Simulation summary

When LaScGa<sub>2</sub> intermetallic in P4/mmm, tetragonal (+0.5% uniaxial strain along [001]) is calculated with DFT (PBEsol), the density of states within about 0.2 eV of the Fermi energy is 0.597 states/eV per atom, the mean Fermi velocity ⟨v<sub>F</sub>⟩ is 3.725 10⁵ m/s, the elastic strain energy is 0.129 meV per atom and the uniaxial normal stress (compression negative) is 0.412 GPa. We ran DSH on Na<sub>2</sub>S<sub>4</sub>SiZn in I-4, tetragonal and found that its calculated band-gap energy is 5.35 eV. When KCu<sub>3</sub>S<sub>2</sub> (potassium copper sulfide) in P-3m1, trigonal is calculated with PET-OMAD-S (machine-learned potential), the incompressibility is 19 GPa. When Mg<sub>2</sub>ZnO<sub>3</sub> (magnesium zinc oxide) in P-6m2, hexagonal (+1% biaxial strain in the (0001) plane) is calculated with GW (G0W0 from r2SCAN), the calculated minimum direct band gap is 4.617 eV. We ran hybrid DFT (HSE06) on Cd4Se3S in P-43m and found that its enthalpy of mixing ΔH<sub>mix</sub> from the F-43m end members CdS and CdSe is 4.439 meV per atom. We ran DFT (PBEsol) on Y<sub>4</sub>ZrSc<sub>3</sub>P<sub>4</sub> (yttrium zirconium scandium phosphide) in C2/m, monoclinic and found that its density of states within about 0.4 eV of the Fermi energy is 1.030 states/eV per atom, its G<sub>VRH</sub> is 62.76 GPa, its isotropic Young's modulus in the Voigt–Reuss–Hill (VRH) scheme is 154.2 GPa, its highest zone-center phonon frequency of the computed cell is 288.6 1/cm, its enthalpy of mixing ΔH<sub>mix</sub> from the I4/mmm end members YScP and YZrP is 2.870 meV per atom and its Voigt-Reuss-Hill Poisson ratio ν<sub>VRH</sub> is 0.229. We ran hybrid DFT (HSE06) on ordered Cs<sub>0.25</sub>Rb<sub>0.25</sub>Li<sub>0.5</sub>I in Imm2, orthorhombic (+1% biaxial strain in the (100) plane) and found that its calculated minimum direct band gap is 4.613 eV. When Mg2SiO4 in P-3m1 (+3% biaxial strain in the (0001) plane, other dimensions held) is calculated with DFT (r2SCAN), the total (electronic + ionic) dielectric constant is 10.5. In experiments on unstrained Mg2SiO4 (forsterite, Pnma), the static permittivity is 6.22 (298 K).